Calculated properties

compound	symmetry	case	functional	average outward movement of the atoms coordinating the defect site [Å]	max. displacement of host atoms [Å]
GaAlAs2	P1	As_Ga[0] (site 3 of 3), 24-site supercell	LDA	0.119	0.153